## polar Pca2_1 Hf0.5Zr0.5O2(001) slab between the Ti faces of two TiN(111) electrodes shorted together, 8 cation planes thick, ordered alloy, rock-salt TiN strained to fit the film, abrupt single-domain model, polarization counted from cubic fluorite, with Mo in place of the metal of the electrode's first plane at its top interface, at the bottom electrode
LDA on r²SCAN+rVV10 geometries results
remark: the same calculation in r2SCAN+rVV10 missed its lab check; includes any change in the interface's bonding
change in the electron barrier on polarization switching (pointing away from the electrode minus toward it): 0.48 eV

## CoSi2(001)/Pca2_1-Hf0.5Zr0.5O2(001)/CoSi2(001) junction in short circuit with Si termination of both electrodes, 8 cation planes thick, ordered alloy, fluorite-type CoSi2 strained to fit the film, abrupt single-domain model, polarization counted from cubic fluorite, with 1/2 O added for each outermost cation at its top interface, at the bottom electrode
RPBE on r²SCAN+rVV10 geometries results
remark: the same calculation in r2SCAN+rVV10 missed its lab check; the electrode is strained by up to 5.1%; includes any change in the interface's bonding
change in the electron barrier on polarization switching (pointing away from the electrode minus toward it): -0.23 eV

## shorted Hf0.5Zr0.5O2-based FeCAP (Pca21 phase, (111) orientation) with Rh(111) electrodes, 6 cation planes thick, ordered alloy, fcc Rh strained to fit the film, abrupt single-domain model, polarization counted from cubic fluorite, with 1/2 F added for each outermost cation at its top interface, at the bottom electrode
PBEsol with a finer k-mesh on r²SCAN+rVV10 geometries results
remark: the same calculation in r2SCAN+rVV10 missed its lab check; rough, as the potential in the film isn't linear; includes any change in the interface's bonding
change in the electron barrier on polarization switching (pointing away from the electrode minus toward it): 0.04 eV

## t-KNbO3(001) (space group P4mm) between Ru-terminated RuAl(001) electrodes in short circuit, 16 cation planes thick, ending in NbO2 below and KO above, CsCl-type RuAl strained to fit the film, abrupt single-domain model, at the bottom electrode
TASK on r²SCAN+rVV10 geometries results
remark: the same calculation in r2SCAN+rVV10 missed its lab check; the electrode is strained by up to 5.8%; sensitive to the k-mesh; carriers spilled into the film in r2SCAN+rVV10, so barriers and fields reflect a pinned band edge, not the interface; includes any change in the interface's bonding
change in the electron barrier on polarization switching (pointing away from the electrode minus toward it): 1.05 eV

## RuAl/Hf0.5Zr0.5O2/RuAl capacitor (polar Pca2_1 (001) film, (110) electrodes, short-circuited), 8 cation planes thick, ordered alloy, CsCl-type RuAl strained to fit the film, abrupt single-domain model, polarization counted from cubic fluorite, with 1/2 O removed and 1/2 F added for each outermost cation at its top interface, at the top electrode
spin-polarized r²SCAN+rVV10 on geometries relaxed without spin results
remark: the same calculation in r2SCAN+rVV10 missed its lab check; includes any change in the interface's bonding
change in the electron barrier on polarization switching (pointing away from the electrode minus toward it): -0.73 eV

## short-circuited Mo(110)/Hf0.5Zr0.5O2(001)/Mo(110) capacitor with a polar Pca2_1 film, 8 cation layers thick, ordered alloy under -1% biaxial strain, bcc Mo strained to match the film, abrupt interfaces, single domain, polarization relative to cubic fluorite
PBEsol with a finer k-mesh on r²SCAN+rVV10 geometries results
remark: the same calculation in r2SCAN+rVV10 missed its lab check; includes any change in the interface's bonding
change in the electron barrier on polarization switching (pointing away from the electrode minus toward it): -0.20 eV

## NiSi2(001)/Pca2_1-ZrO2(001)/NiSi2(001) junction in short circuit with Ni termination of both electrodes, 8 cation layers, fluorite (C1) NiSi2 pseudomorphic to the film, single ferroelectric domain, abrupt junctions, P relative to centrosymmetric cubic fluorite
RPBE on r²SCAN+rVV10 geometries results
remark: the same calculation in r2SCAN+rVV10 missed its lab check; the electrode is strained by up to 5.8%; includes any change in the interface's bonding
change in the electron barrier on polarization switching (pointing away from the electrode minus toward it): -0.57 eV

## a shorted capacitor of polar (Pca21) ZrO2 (001) between Zr(0001) electrodes, 8 cation planes thick, hcp Zr strained to fit the film, abrupt single-domain model, polarization counted from cubic fluorite
PBEsol on r²SCAN+rVV10 geometries results
remark: the same calculation in r2SCAN+rVV10 missed its lab check; the electrode is strained by up to 6.2%; an electrode reconstructed; includes any change in the interface's bonding
change in the electron barrier on polarization switching (pointing away from the electrode minus toward it): 0.14 eV

## polar Pca2_1 ZrO2(001) slab between the Ti faces of two TiN(111) electrodes shorted together, 8 cation planes thick, rock-salt TiN strained to fit the film, abrupt single-domain model, polarization counted from cubic fluorite, with 1/2 O added and 1/2 H added for each outermost cation at its top interface, at the bottom electrode
RPBE on r²SCAN+rVV10 geometries results
remark: the same calculation in r2SCAN+rVV10 missed its lab check; a band edge is near the Fermi level in r2SCAN+rVV10, so carriers may spill into the film; electrons in the film probably pin an interface's barrier; includes any change in the interface's bonding
change in the electron barrier on polarization switching (pointing away from the electrode minus toward it): 0.56 eV

## metal-ferroelectric-metal stack of (001)-oriented P4mm PbZr0.5Ti0.5O3 and Cr(001) electrodes at zero bias, 17 cation planes thick, ending in (Zr,Ti)O2, ordered alloy, bcc Cr strained to fit the film, abrupt single-domain model
PBEsol with a finer k-mesh on r²SCAN+rVV10 geometries results
remark: the same calculation in r2SCAN+rVV10 missed its lab check; carriers spilled into the film in r2SCAN+rVV10, so barriers and fields reflect a pinned band edge, not the interface; includes any change in the interface's bonding
change in the electron barrier on polarization switching (pointing away from the electrode minus toward it): 0.52 eV

## a shorted capacitor of wurtzite AlN (0001) between Pt(111) electrodes, 8 cation planes thick, fcc Pt strained to fit the film, abrupt single-domain model, with 1/3 N removed for each outermost cation at its top interface, at the top electrode
r²SCAN+rVV10 results
remark: this method missed its lab check; an electrode reconstructed; includes any change in the interface's bonding
change in the electron barrier on polarization switching (pointing away from the electrode minus toward it): 1.49 eV
effective screening length: 0.050 Å

## shorted capacitor of polar (Pca21) Hf0.5Zr0.5O2 (001) on Ti-ended TiN(111) and under Ir(111), 8 cation planes thick, ordered alloy, rock-salt TiN and fcc Ir strained to fit the film, abrupt single-domain model, polarization counted from cubic fluorite, at the bottom electrode
TASK on r²SCAN+rVV10 geometries results
remark: the same calculation in r2SCAN+rVV10 missed its lab check; the top electrode is strained by up to 6.9%; includes any change in the interface's bonding
change in the electron barrier on polarization switching (pointing away from the electrode minus toward it): 0.80 eV

## short-circuited W(110)/wurtzite Al0.67Sc0.33N(0001)/W(110) capacitor, 10-cation-layer monodomain film, minority cations ordered in zigzag chains, sharp interfaces, bcc W electrodes strained to the film lattice
r²SCAN+rVV10 results
remark: this method missed its lab check; includes any change in the interface's bonding
change in the electron barrier on polarization switching (pointing away from the electrode minus toward it): -0.52 eV
effective screening length: -0.021 Å

## a shorted capacitor of wurtzite Zn0.67Mg0.33O (0001) between Mo(110) electrodes, 8 cation planes thick, ordered alloy with zigzag chains of the rarer cation, bcc Mo strained to fit the film, single domain
r²SCAN+rVV10 results
remark: this method missed its lab check; the electrode is strained by up to 5.3%; an interface reacted; carriers spilled into the film in r2SCAN+rVV10, so barriers and fields reflect a pinned band edge, not the interface; includes any change in the interface's bonding
change in the electron barrier on polarization switching (pointing away from the electrode minus toward it): -0.63 eV
effective screening length: -0.033 Å

## short-circuited W(110)/ZrO2(001)/W(110) capacitor with a polar Pca2_1 film, 8 cation planes thick, bcc W strained to fit the film, abrupt single-domain model, polarization counted from cubic fluorite, with 1/2 F added for each outermost cation at its top interface, at the top electrode
TASK on r²SCAN+rVV10 geometries results
remark: the same calculation in r2SCAN+rVV10 missed its lab check; includes any change in the interface's bonding
change in the electron barrier on polarization switching (pointing away from the electrode minus toward it): -0.48 eV

## a shorted capacitor of polar (Pca21) Hf0.5Zr0.5O2 (001) between W(110) electrodes, 8 cation planes thick, ordered alloy, bcc W strained to fit the film, abrupt single-domain model, polarization counted from cubic fluorite, with 1/2 H added for each outermost cation at its top interface, at the bottom electrode
PBEsol with a finer k-mesh on r²SCAN+rVV10 geometries results
remark: the same calculation in r2SCAN+rVV10 missed its lab check; includes any change in the interface's bonding
change in the electron barrier on polarization switching (pointing away from the electrode minus toward it): -0.44 eV

## polar Pca2_1 HfO2(001) slab between the Ti faces of two TiN(111) electrodes shorted together, 8 cation planes thick, rock-salt TiN strained to fit the film, abrupt single-domain model, polarization counted from cubic fluorite, with 1/2 O added and 1/2 H added for each outermost cation at its top interface, at the top electrode
PBEsol with a finer k-mesh on r²SCAN+rVV10 geometries results
remark: the same calculation in r2SCAN+rVV10 missed its lab check; includes any change in the interface's bonding
change in the electron barrier on polarization switching (pointing away from the electrode minus toward it): -0.07 eV

## a shorted capacitor of polar (Pca21) Hf0.5Zr0.5O2 (001) between O-ended IrO2(100) electrodes, 8 cation planes thick, ordered alloy, rutile IrO2 strained to fit the film, abrupt single-domain model, polarization counted from cubic fluorite, with 1/2 N added for each outermost cation at its top interface, at the bottom electrode
r²SCAN+rVV10 results
remark: this method missed its lab check; an electrode reconstructed; includes any change in the interface's bonding
change in the electron barrier on polarization switching (pointing away from the electrode minus toward it): 1.95 eV
effective screening length: 0.215 Å

## a shorted capacitor of polar (Pca21) HfO2 (001) between W(110) electrodes, 8 cation planes thick, bcc W strained to fit the film, abrupt single-domain model, polarization counted from cubic fluorite, with 1/2 H added for each outermost cation at its top interface, at the top electrode
TASK on r²SCAN+rVV10 geometries results
remark: the same calculation in r2SCAN+rVV10 missed its lab check; includes any change in the interface's bonding
change in the electron barrier on polarization switching (pointing away from the electrode minus toward it): -0.17 eV

## short-circuited Pt(111)/wurtzite Al0.67Sc0.33N(0001)/Pt(111) capacitor, 8 cation planes thick, ordered alloy with zigzag chains of the rarer cation, fcc Pt strained to fit the film, abrupt single-domain model, with Nb in place of the metal of the electrode's first plane at its top interface, at the top electrode
r²SCAN+rVV10 results
remark: this method missed its lab check; an electrode reconstructed; includes any change in the interface's bonding
change in the electron barrier on polarization switching (pointing away from the electrode minus toward it): -0.85 eV
effective screening length: -0.034 Å

## a shorted capacitor of polar (Pca21) Hf0.5Zr0.5O2 (001) between Pt(110) electrodes, 8 cation planes thick, ordered alloy, fcc Pt strained to fit the film, abrupt single-domain model, polarization counted from cubic fluorite
RPBE on r²SCAN+rVV10 geometries results
remark: the same calculation in r2SCAN+rVV10 missed its lab check; the electrode is strained by up to 5.7%; an electrode reconstructed; includes any change in the interface's bonding
change in the electron barrier on polarization switching (pointing away from the electrode minus toward it): -0.81 eV

## WSi2(001)/Pca2_1-Hf0.5Zr0.5O2(001)/WSi2(001) junction in short circuit with Si termination of both electrodes, 8 cation planes thick, ordered alloy, tetragonal WSi2 strained to fit the film, abrupt single-domain model, polarization counted from cubic fluorite
TASK on r²SCAN+rVV10 geometries results
remark: the same calculation in r2SCAN+rVV10 missed its lab check; includes any change in the interface's bonding
change in the electron barrier on polarization switching (pointing away from the electrode minus toward it): -1.02 eV

## metal-ferroelectric-metal stack of (001)-oriented P4mm PbTiO3 and Pt(001) electrodes at zero bias, 17 cation planes thick, ending in PbO, fcc Pt strained to fit the film, abrupt single-domain model, with Ba in place of all the outermost cations at its top interface, at the top electrode
PBEsol with a finer k-mesh on r²SCAN+rVV10 geometries results
remark: the same calculation in r2SCAN+rVV10 missed its lab check; carriers spilled into the film in r2SCAN+rVV10, so barriers and fields reflect a pinned band edge, not the interface; includes any change in the interface's bonding
change in the electron barrier on polarization switching (pointing away from the electrode minus toward it): 1.38 eV

## short-circuited Ru(0001)/ZrO2(111)/Ru(0001) capacitor with a polar Pca2_1 film, 6 cation planes thick, hcp Ru strained to fit the film, abrupt single-domain model, polarization counted from cubic fluorite, with 1/2 F added for each outermost cation at its top interface, at the top electrode
RPBE on r²SCAN+rVV10 geometries results
remark: the same calculation in r2SCAN+rVV10 missed its lab check; rough, as the potential in the film isn't linear; includes any change in the interface's bonding
change in the electron barrier on polarization switching (pointing away from the electrode minus toward it): -0.24 eV